Simulation summary

Task: estimate the G0W0 from r2SCAN + r2SCAN relaxation energies result for zinc in an interstitial position (Znᵢ) in normal spinel magnesium aluminium oxide (remark: a lower state may be missing; the host's gap may be too narrow; not converged with the cell's size; not checked against measurements).
Answer: (2+/0) transition level above the valence band 7.01 eV